[DFT (r2SCAN)] PdCo5Se8 (F-43m): density of states at the Fermi level = 0.39 per eV per atom
[r2SCAN+U+rVV10] VInRbBr6 (P-31c): Bader partial charge averaged over Rb sites = 0.87 e, Bader partial charge averaged over In sites = 1.53 e, Bader partial charge averaged over V sites = 1.37 e, Bader partial charge averaged over Br sites = -0.63 e
[DFT (r2SCAN)] Al3In2RhSc3 (P-62m): EFG tensor eigenvalue Vzz for In = -8.83 ×10²¹ V/m², electric field gradient asymmetry η at the indium nucleus = 0.00, modulus of the indium nuclear quadrupole coupling e²Qq/h = 165 MHz, highest NQR transition frequency for In = 27.5 MHz, EFG tensor eigenvalue Vzz for Al = -1.99 ×10²¹ V/m², electric field gradient asymmetry η at the aluminum nucleus = 0.13
[r2SCAN+U] UCuBa2O6 (I4/mmm): modulus of the copper nuclear quadrupole coupling e²Qq/h = 89.4 MHz, highest NQR transition frequency for Cu = 44.7 MHz